Calculated properties

- SnRuLa3 [Pm]: DFT (r2SCAN) number of electrons in occupied 5d states per La atom 2.1, EF-referenced center of mass of the occupied La 5d partial DOS -1.91 eV, number of electrons in occupied 4f states per La atom 0.2, EF-referenced center of mass of the occupied La 4f partial DOS -1.69 eV, number of electrons in occupied 4d states per Ru atom 7.3, EF-referenced center of mass of the occupied Ru 4d partial DOS -2.46 eV